Computed values

crystal & symmetry & case & method & average volume per atom [Å³ per atom] \\
\hline
orthorhombic MoNbAs2 & Pmm2, no. 25 & +1% (010) biaxial strain & DFT-PBEsol & 16.7 \\
CdZnSSe & P-6m2 & - & rev-vdW-DF2 & 26.4 \\